Calculated properties

formula & system & functional & remark & log₁₀[r(1 Torr, 25 °C)/s⁻¹] for reaction from the gas phase (r per free site) & log₁₀[r(1 Torr, 250 °C)/s⁻¹] for reaction from the gas phase (r per free site) & log₁₀[r(1 Torr, 600 °C)/s⁻¹] for reaction from the gas phase (r per free site) & base-10 logarithm of the first-order rate constant in s⁻¹ for reaction of the adsorbed reactant at 25 °C & base-10 logarithm of the first-order rate constant in s⁻¹ for reaction of the adsorbed reactant at 250 °C \\
\hline
Si(100)-(2×1), with one I on each dimer atom & etch step (*Si)2(*SiI)SiI + H2O(g) → (*Si)2SiI(OH) + *SiHI (H2O breaking the Si-Si dimer bond), 1.18 nm² cell & transition-state theory on HSE06-D3(BJ)//r2SCAN+rVV10 & r2SCAN+rVV10 missed its lab check on barriers; a higher saddle may lie on the way; a lower path may exist; includes the strain of a crowded layer & -33.5 & -18.1 & -9.8 & -27.6 & -11.4 \\